Computed values

compound, system, method, remark, result
the reaction cyclo[CCH2CHCHCCHCHCH]* → cyclo[CCHCHCHCCHCHCH]* + H* on Rh(100), -, r²SCAN+rVV10//rev-vdW-DF2, the same calculation in rev-vdW-DF2 missed its lab check, forward activation barrier from the adsorbed reactant 0.50 eV
the reaction TaBr5* → TaBr4* + Br* on Al-terminated Al3Ta(110) precovered with 17.2 Al per nm², 1.4 nm² cell, rev-vdW-DF2, this method missed its lab check on clean surfaces' barriers; the saddle has no imaginary mode on a rigid slab, "forward activation barrier from the adsorbed reactant 0.20 eV; TS energy vs. gas-phase reactant -1.15 eV; transition-state energy relative to that on the clean surface, both referenced to the gas phase 1.08 eV"
reaction Al(CH3CH(CH2)CH3)(Me-amd)* → Al(CH3CH(CH2)CH3)* + Me-amd* on Al/Cu-terminated θ-CuAl2(101), "Me-amd: N,N'-dimethylacetamidinate", optB88-vdW//rev-vdW-DF2, the same calculation in rev-vdW-DF2 missed its lab check; DFT didn't follow the whole path, forward activation barrier from the adsorbed reactant 0.71 eV
HCOOH* → CHOH* + O* on Ru(0001) already carrying 2.9 × 10¹⁴ CH2CHCH2/cm², A = 1.02 nm², RPBE//rev-vdW-DF2, -, "forward activation barrier from the adsorbed reactant 1.02 eV; transition-state energy relative to that on the clean surface, both referenced to the gas phase 0.34 eV"
reaction Sc(CH3C(O)CHC(CH2)O)* → Sc* + CH3C(O)CHC(CH2)O* on Sc/Si-terminated ScSi(010) (axes c < a < b), -, r²SCAN+rVV10//rev-vdW-DF2, the same calculation in rev-vdW-DF2 missed its lab check; the saddle has no imaginary mode on a rigid slab, forward activation barrier from the adsorbed reactant 1.96 eV
the reaction SiH3N(CH3)2* → SiH2N(CH3)2* + H* on Si-terminated CoSi2(111) precovered with 1.8 PF3 per nm², 1.12 nm² cell, rev-vdW-DF2, this method missed its lab check on clean surfaces' barriers, forward activation barrier from the adsorbed reactant 0.46 eV
reaction Ru(chd)* → Ru(cyclo[CH2CHCHCHCHCH])* + H* on Al/Ru-terminated RuAl(110), "chd: 1,3-cyclohexadiene", optB88-vdW//rev-vdW-DF2, "the same calculation in rev-vdW-DF2 missed its lab check; the barrier may be too low, as DFT didn't follow the whole path", forward activation barrier from the adsorbed reactant 0.50 eV
reaction PtO(MeCp)* → Pt(MeCp)* + O* on Pt(111), -, optB88-vdW//rev-vdW-DF2, "the same calculation in rev-vdW-DF2 missed its lab check; an adsorbate's ring lies on the surface, and has nearly left its metal", forward activation barrier from the adsorbed reactant 0.21 eV
the reaction Ir(hfac)(CO)2* → Ir(hfac)(CO)* + CO* on Ir(100), hfac: hexafluoroacetylacetonate, optB88-vdW//rev-vdW-DF2, "the same calculation in rev-vdW-DF2 missed its lab check; the barrier may be too low, as DFT didn't follow the whole path; it probably has a faster way to split", forward activation barrier from the adsorbed reactant 0.13 eV; TS energy vs. gas-phase reactant -3.35 eV
reaction Ni(CH2CHCH2)(Cp)* → Ni(Cp)* + CH2CHCH2* on Ni/Si-terminated NiSi(111) precovered with 4.3 I per nm², A = 1.16 nm², RPBE//rev-vdW-DF2, "the layer rearranges into a higher form than its reference, and a lower one may exist; the reactant is unbound in this method, so this means little", forward activation barrier from the adsorbed reactant 1.39 eV
the reaction MoO2I2* → MoO2I* + I* on Mo(110) precovered with 14.3 Zn per nm², 1.12 nm² cell, r²SCAN+rVV10//rev-vdW-DF2, the same calculation in rev-vdW-DF2 missed its lab check on clean surfaces' barriers; an adsorbed state may be short-lived; it may split as it lands, forward activation barrier from the adsorbed reactant 0.03 eV
reaction Hf(MeCp)2(NH2)* → Hf(MeCp)(NH2)* + (MeCp)* on Hf/N-terminated HfN(100), -, r²SCAN+rVV10//rev-vdW-DF2, "the same calculation in rev-vdW-DF2 missed its lab check; only an estimate, as no saddle converged", forward activation barrier from the adsorbed reactant 0.19 eV
reaction Co(tmeda)Cl2* → Co(CH3N(CH2)CH2CH2N(CH3)CH3)Cl2* + H* on Co/Si-terminated CoSi(100) precovered with 6.4 Cl per nm², "1.56 nm² cell, tmeda: tetramethylethylenediamine", RPBE//rev-vdW-DF2, "the barrier may be too low, as DFT didn't follow the whole path; the reactant is unbound in this method, so this means little", forward activation barrier from the adsorbed reactant 1.49 eV
"CH2OH(ads) → CHOH(ads) + H(ads) on HfSi(210) (Si termination, b < c < a setting)", -, rev-vdW-DF2, this method missed its lab check, forward activation barrier from the adsorbed reactant 0.80 eV
the reaction WBr5* → WBr4* + Br* on Si-terminated tetragonal WSi2(112) precovered with 6.4 Cl per nm², 1.24 nm² cell, r²SCAN+rVV10//rev-vdW-DF2, "the same calculation in rev-vdW-DF2 missed its lab check on clean surfaces' barriers; the surface itself rearranges; the layer rearranges into a higher form than its reference, and a lower one may exist; the layer has a lower arrangement that the search missed; may include a further rebuilding of the surface", forward activation barrier from the adsorbed reactant 0.18 eV
"Si2H6* → SiH3SiH2* + H* step on the Si-terminated RhSi(011) slab (MnP prototype, axes b < a < c)", -, r²SCAN+rVV10//rev-vdW-DF2, the same calculation in rev-vdW-DF2 missed its lab check; further bonds break past the saddle, forward activation barrier from the adsorbed reactant 0.01 eV; TS energy vs. gas-phase reactant -1.04 eV